{"formula": "LiTi2IO6", "sg": "R3", "xc": "SevenNet-0 (machine-learned potential)", "lowest zone-center optical phonon frequency (negative if imaginary) [cm^-1]": -40.16}
{"formula": "LiAgGa2Te4", "sg": "I-42m", "xc": "LDA", "atomic volume [A^3/atom]": 28.3}